First-principles data

An O atom (bonded to 1 In and 3 Zn; 2.75 Å from the defect) at interstitial H (charge -1; as H on metal; nearest metals Zn at 1.6 Å, Zn at 1.7 Å, Zn at 2.9 Å, Zn at 3.1 Å and In at 3.3 Å) in low-density a-InGaZnO4 model with ρ = 5.53 g·cm⁻³ was studied in HSE06 on r²SCAN geometries (remark: such values missed their lab check; a learned potential made the glass; usually not the lowest form at this charge), where its NQCC C_Q for ¹⁷O equals 3.70 MHz.